## Nb<sub>5</sub>W<sub>4</sub> (I4/mmm), Hf on the Nb site (Hf<sub>Nb</sub>) (8-fold site), 1 in 15
SevenNet-l3i5 (machine-learned potential) results
substitution energy: 0.25 eV

## LiPF6 (Fm-3m)
DFT-HSE06 results
lattice constant a: 7.312 Å
density: 2.581 g/cm³
mean distance to the nearest neighbour: 1.663 Å
shortest distance between two atoms: 1.608 Å
measured: LiPF6 (R-3): density = 2.84 g/cm³

## ordered Sn<sub>1.5</sub>Ge<sub>3.5</sub>C (Cm), Si on the Sn site (Si<sub>Sn</sub>) (site 1 of 3), 1 in 9
DFT-r2SCAN results
density of states within about 0.4 eV of the Fermi level: 0.130 states/eV per atom

## YPt<sub>4</sub>Ge (Pmma)
r²SCAN+SOC results
remark: doubtful: it includes the strain energy of another functional's geometry
energy of formation: -0.76 eV per atom

## MnFeAl (P4/nmm), (100) face, 11.2 Å film
DFT-PBEsol results
mean distance to the nearest neighbour: 2.386 Å
distance between the film's outermost nuclei: 9.933 Å
shortest distance between two atoms: 2.320 Å

## Sc<sub>2</sub>Ag<sub>2</sub>Al (Cmmm), (110) face, 12.6 Å film
DFT-r2SCAN results
density of states within about 0.2 eV of the Fermi level: 0.848 states/eV per atom

## CaV3O8 (C2/m)
PBEsol+DMFT results
largest lasting moment of a d shell in the paramagnet: 0.948 μB
largest instantaneous moment of a d shell: 1.531 μB

## Rh2As2TeSe (P21)
r²SCAN+D3(BJ)+SOC results
energy of formation: -0.61 eV per atom